Simulation summary

HSEsol run on hexagonal yttrium niobium nitride YNbN₂ (space group P6₃/mmc) finished: magnetization M = 0.00 μ_B/atom
r2SCAN meta-GGA run on trigonal yttrium zirconium nitride Y₅Zr₁₆N₂₄ (space group P3̄m1) finished: magnetization M = 0.00 μ_B/atom
r2SCAN meta-GGA run on CsHf3N4 (space group P63/mmc) finished: magnetization M = 0.00 μ_B/atom
r2SCAN meta-GGA run on tetragonal Ti-Fe-Pt compound TiFePt₂ (space group I4/mmm) finished: magnetization M = 0.67 μ_B/atom